Task: estimate the DFT-LDA result for Th2Co17 (R-3m) (+3% uniaxial strain along [11-20]).
Answer: magnetic moment 1.17 μB per atom
In the lab, unstrained Th2Co17 (Th2Zn17 type, R-3m) shows a saturation moment per atom of 1.27 μB (0 K).

Q: What does MACE-MPA-0 (machine-learned potential) give for hafnium zirconium titanium oxide (HfZrTi2O8) (C222, No. 21) (-1.6% uniaxial strain along [001])?
A: The energy relative to the unstrained cell is 1.606 meV/atom and the uniaxial stress, positive in tension is -2.419 GPa.